DFT results

PBEsol on r2SCAN+rVV10 geometries run on a free-standing (001) film of 6 cation layers cut from monoclinic (P21/c) ZrO2, 2×1 cell, bare, doped with 1 Zn for Zr and 1 O vacancy per 54 Å² cell, dopants in the middle layers (remark: not checked against measurements; the doped film is only metastable) finished: Zn incorporation energy (source: wurtzite ZnO, sink: monoclinic ZrO₂) = 1.537 eV per Zn, magnitude of the dopant-induced change in the vacuum potential step across the slab = 0.20 eV
PBEsol on r2SCAN+rVV10 geometries run on a free-standing (100) film of 7 cation layers cut from rock salt (Fm-3m) MgO, 3×3 cell, bare, doped with 1 Zn for Mg per 79 Å² cell, dopants in the middle layers (remark: not checked against measurements) finished: solution energy (taking up wurtzite ZnO and giving off rock-salt MgO) = 0.188 eV per Zn, magnitude of the dopant-induced change in the vacuum potential step across the slab = 0.00 eV